Computed values

When ordered MgGeAs1.5P0.5 (#5) is calculated with HSE06 hybrid DFT, the calculated Eg^dir is 1.83 eV and the calculated SOC-corrected band gap is 1.78 eV. We ran HSE06 hybrid DFT on ordered Cd0.5Zn0.5SnSb2 (#82) and found that its calculated Eg^dir is 0.36 eV and its calculated SOC-corrected band gap is 0.10 eV. We ran HSE06 hybrid DFT on BiSc3O6 (R-3) and found that its calculated Eg^dir is 3.72 eV and its calculated SOC-corrected band gap is 3.27 eV. When NaBaSn (Imm2) is calculated with HSE06 hybrid DFT, the calculated Eg^dir is 0.35 eV. When LaMoN3 (#15) is calculated with HSE06 hybrid DFT, the calculated Eg^dir is 3.11 eV and the calculated SOC-corrected band gap is 3.09 eV. We ran HSE06 hybrid DFT on ordered Mg0.5Cd2.5PCl3 (#164) and found that its calculated Eg^dir is 3.37 eV. We ran HSE06 hybrid DFT on KCd2Zn2P3 (#166) and found that its calculated Eg^dir is 0.24 eV and its calculated SOC-corrected band gap is 0.22 eV. When Cu2ZnSnTe3Se (#1) is calculated with HSE06 hybrid DFT, the calculated Eg^dir is 0.82 eV, the mass per unit volume is 5.82 g/cm^3 and the ΔE vs. competing phases is 19 meV atom⁻¹. When ordered Ca3Fe2Zr2Sn0.25Si0.75O12 (#82) is calculated with r2SCAN+U, the calculated Eg^dir is 3.30 eV and the calculated SOC-corrected band gap is 3.29 eV. When KCuSe (#194) is calculated with HSE06 hybrid DFT, the calculated Eg^dir is 1.42 eV. When Cu2ZnSnSe2S2 (#42) is calculated with HSE06 hybrid DFT, the calculated Eg^dir is 0.83 eV. When BeAl2SiP4 (#121) is calculated with HSE06 hybrid DFT, the calculated Eg^dir is 2.01 eV.